At the r2SCAN+rVV10 level, zinc-doped ZrO2, monoclinic P21/c polymorph, 3.12% cation-site substitution, 1.56% of O sites vacant as compensation (epitaxially strained to the (001) plane of the polar phase at -2% biaxial strain, in its own lowest-energy orientation, single Zr31ZnO63 SQS) (remark: not checked against measurements) shows a mean static permittivity (at fixed strain) of 18.7, a static permittivity normal to the film (at fixed strain, with its long axis along the film's normal and its twofold axis in the film's plane) of 16.1, a mean optical permittivity of 4.87, a lowest principal static permittivity (at fixed strain) of 15.8, a middle principal static permittivity (at fixed strain) of 19.6 and a highest principal static permittivity (at fixed strain) of 20.6.
At the r2SCAN+rVV10 level, wurtzite ZnSe, 180° domain wall, (10-10) wall plane ((10-10) inversion domain boundary, IDB* structure, εxx = εyy = +3% with z ∥ c) (remark: not checked against measurements; small changes of the gap are unreliable) shows a calculated band gap (of a single domain, on the supercell's k-mesh) of 1.72 eV, a calculated band gap (with the walls, on the supercell's k-mesh) of 1.70 eV, a valence band edge relative to a single domain's of 0.02 eV and a conduction band edge relative to a single domain's of 0.01 eV.
According to ωB97M-V/C-PCM//B3LYP-D4, the aqueous cleavage of the Si-N bond of Si(NH2)2-NH in the ring Si(NH2)2NH(SiH2NH)2 (a cluster model of silicon nitride) by water (3 further explicit waters, in pure water, associative path) (remark: this method missed its lab check) has a Gibbs energy of the reactant complex relative to the separated reactants (25 °C) of 22.8 kJ/mol, a Gibbs energy of the first transition state relative to the separated reactants (Si-O forms, 25 °C) of 81.9 kJ/mol, a Gibbs energy of the first intermediate relative to the separated reactants (adduct, 25 °C) of 14.0 kJ/mol, a Gibbs energy of the second transition state relative to the separated reactants (H transfer, 25 °C) of 44.9 kJ/mol, a Gibbs energy of the second intermediate relative to the separated reactants (adduct, 25 °C) of 45.9 kJ/mol and a Gibbs energy of the product complex relative to the separated reactants (25 °C) of -25.1 kJ/mol.
According to ωB97X-D3(BJ), gaseous PtBr (name: platinum monobromide) has a zero-point energy of 0.017 eV and a harmonic wavenumber of 274 cm-1.
At the harmonic transition-state theory on rev-vdW-DF2 level, the reaction cyclo[CH2CH2CH2CHCH]* → cyclo[CH2CH2CHCHCH]* + H* on Si-terminated C49-TiSi2(021) (axes a < c < b) (remark: this method missed its lab check on barriers) shows a log10 of the forward rate constant in s⁻¹ (200 °C) of 1.5, a log10 of the forward rate constant in s⁻¹ (300 °C) of 3.6, a log10 of the forward rate constant in s⁻¹ (400 °C) of 5.1, a log10 of the backward rate constant in s⁻¹ (300 °C, per site at unit coverages) of 5.5 and a log10 of the reaction probability per collision from the gas (300 °C) of -3.8.
According to B3LYP-D4/C-PCM, the aqueous cleavage of the Si-O bond of Si(OH)2-O in the ring Si(OH)2O(SiH2O)3 (a cluster model of SiO2) by HF2⁻ (3 additional explicit H₂O, etchant at 1 mol L⁻¹, associative reaction path) (remark: this method missed its lab check) has a Gibbs energy rise at 25 °C (between the two points that set ωB97M-V's barrier) of 53.3 kJ/mol.
According to PBE0-D3(BJ), the gas-phase reaction Zn(NEt2)2 → ZnH(NEt2) + EtN=CHMe (remark: not checked against measurements) has an activation enthalpy at 298 K (one step) of 175.0 kJ/mol and an activation entropy at 298 K and 1 bar (one step) of 1 J/(mol K).
According to r2SCAN+rVV10, lone Ti atom on a substrate-free h-BN monolayer having a single vacancy at an B site (adsorption minimum, periodically repeated 71-atom sheet) has a highest filled level relative to the vacuum (on the atom's side) of -3.70 eV and a lowest empty level relative to the vacuum (on the atom's side) of -2.39 eV.
At the r2SCAN + T-matrix and Boltzmann transport level, an interstitial vanadium atom in diamond cubic Si (defect density 1e20 cm-3, +2 charge state, 3 unpaired spins, electron-phonon scattering not included) (remark: this method missed its lab check on dopants that give free carriers; leaves out scattering by the defect's spin or reorientation) shows a mean phonon-defect scattering rate from the force-constant change alone (1 THz) of 0.013 ns⁻¹, a mean phonon-defect scattering rate from the force-constant change alone (1.5 THz) of 0.078 ns⁻¹, a mean phonon-defect scattering rate from the force-constant change alone (2 THz) of 0.31 ns⁻¹, a mean phonon-defect scattering rate from the force-constant change alone (3 THz) of 3.5 ns⁻¹, a mean phonon-defect scattering rate from the force-constant change alone (4 THz) of 42 ns⁻¹ and a mean phonon-defect scattering rate from the force-constant change alone (6 THz) of 110 ns⁻¹.
At the r2SCAN level, cubic Ge in Fd-3m (sheared along [1-10] on (110), cell otherwise free to relax) (remark: on a k-mesh that may miss the band edges) shows a calculated band gap (at 0% shear strain) of 0.31 eV, a calculated band gap (at 1.4% shear strain) of 0.25 eV, a calculated band gap (at 3.5% shear strain) of 0.15 eV, a calculated band gap (at 7% shear strain) of 0.00 eV, a calculated band gap (at 10.5% shear strain) of 0.00 eV and a calculated band gap (at 14% shear strain) of 0.00 eV.
At the LAK + Landauer transport level, the asymmetric 44.4° grain boundary (1 -11 5)/(-1 -1 1) (Σ21) in CsCl-type NiAl (remark: the same calculation in r2SCAN missed its lab check on pure metals' clean boundaries) shows a specific resistance of 0.785 fΩ m², a mean electron reflection probability (incident from the (1 -11 5) grain) of 43.3 %, a mean electron reflection probability (incident from the (-1 -1 1) grain) of 46.9 % and a Landauer conductance per area of 0.5743 ×10¹⁵ S/m².
According to HSE06, C on O's site with added F near the interface of amorphous SiO2 on amorphous InGaZnO4 (model 2) (4.0 Å into the amorphous InGaZnO4 from interface 1) (remark: one site in one model; includes a wider rearrangement of the stack; an unsure charge correction; not checked against measurements) has a binding energy (positive if bound) relative to interstitial F 7.0 Å into the amorphous InGaZnO4 (Fermi level at the VBM of amorphous InGaZnO4) of -1.43 eV, a binding energy (positive if bound) relative to interstitial F 7.0 Å into the amorphous InGaZnO4 (Fermi level at mid-gap of amorphous InGaZnO4) of 1.65 eV and a binding energy (positive if bound) relative to interstitial F 7.0 Å into the amorphous InGaZnO4 (Fermi level at the CBM of amorphous InGaZnO4) of 1.97 eV.
According to r2SCAN, the V(In) defect in zinc-blende InP in F-43m (net magnetization 2 μB (q = -1), 1 μB (q = -2)) (remark: the same atoms are lower as another defect; the spin is unsure; from an extrapolated curve; such values missed their lab check) has a relaxation energy (charge -1, from the geometry of charge -2) of 0.13 eV and a Huang Rhys factor (charge -1, from the geometry of charge -2) of 12.
At the rev-vdW-DF2//r2SCAN+rVV10 level, the reaction 2 CH3SO3* → C2H6SO3* + SO3* at a full inhibitor layer of methanesulfonic acid (bound by MeSO3H → CH3SO3* + ½ H2; 5.4 per nm²) on bare Cu(111) slab (1.48 nm² supercell) (remark: r2SCAN+rVV10 missed its lab check on layers' densities and losses) shows an activation barrier of 1.80 eV.
At the PBEsol (partly with r2SCAN force constants) + T-matrix and Boltzmann transport level, the Ni(In) defect in bixbyite In2O3 in Ia-3 (In(S6) site, q = +1, without phonon-carrier scattering, n_def = 1e20 cm⁻³) (remark: the same calculation in r2SCAN missed its lab check on dopants that give free carriers; the change in the bonds probably reaches beyond the atoms calculated) shows a mean phonon-defect scattering rate from the mass change alone (0.5 THz) of 0.0040 ns⁻¹, a mean phonon-defect scattering rate from the mass change alone (1 THz) of 0.062 ns⁻¹, a mean phonon-defect scattering rate from the mass change alone (1.5 THz) of 0.32 ns⁻¹, a mean phonon-defect scattering rate from the mass change alone (2 THz) of 1.1 ns⁻¹, a mean phonon-defect scattering rate from the mass change alone (3 THz) of 10 ns⁻¹ and a mean phonon-defect scattering rate from the mass change alone (4 THz) of 23 ns⁻¹.
According to ωB97M-V//ωB97X-D3(BJ), gaseous RhClBr2⁻ (anion of: dibromochlororhodium) (remark: a ground state's spin is unsure) has a ground-state spin multiplicity of 4.